DFT results

- FeCoNi4B6 (space group No. 8): LDA (remark: doubtful: it includes the strain energy of another functional's geometry) CoNi2B3–FeNi2B3 mixing energy (C2/m endmembers as reference) -2.179 meV atom⁻¹
- Ca2PI (space group No. 166), (11-20) facet, 8.6 Å film: GGA-PBE ionization potential (IP) 3.89 eV
- barium metatantalate (space group No. 55), (100) facet, 9.1 Å film: HSE06@PBE computed energy gap 4.68 eV; vs expt.: bulk BaTa2O6 (orthorhombic): band gap 4.1 eV
- HfSn3S8 (space group Cm), neutral S vacancy (site 1 of 8), 24-atom cell: r2SCAN+D3(BJ) (remark: doubtful) M_tot per cell 0.172 μB, maximum site-projected spin moment 0.024 μB
- ordered GaAs0.75P0.25 (space group No. 215): GFN1-xTB (tight binding) polycrystalline shear modulus in the Voigt-Reuss-Hill approximation 29.39 GPa, Young's modulus (Voigt–Reuss–Hill average) 75.92 GPa, GaP–GaAs mixing energy (F-43m endmembers as reference) -14.63 meV atom⁻¹, ν_VRH 0.291, Vickers hardness predicted by an empirical model 4.438 GPa, longitudinal wave speed c_L in a polycrystal 4.609 km/s
- zinc monosulfide (space group No. 160), (11-20) facet, 9.6 Å film: PBEsol+D3(BJ) ionization potential (IP) 6.03 eV; vs expt.: ZnS (phase not stated): ionisation energy 7.6 eV
- BaCa2NBi (space group No. 123): PET-OMAD-S (machine-learned potential) polycrystalline shear modulus in the Voigt-Reuss-Hill approximation 37.11 GPa, Young's modulus (Voigt–Reuss–Hill average) 87.82 GPa, largest normal-mode wavenumber at the simulation cell's Brillouin-zone center 261.4 cm-1, ν_VRH 0.183, longitudinal wave speed c_L in a polycrystal 4.173 km/s, polycrystalline shear wave velocity 2.599 km/s
- vanadium oxymonochloride, atomically thin sheet: GGA-PBEsol a 3.284 Å, lattice parameter b 3.847 Å, thickness t measured between outermost atomic centres 4.975 Å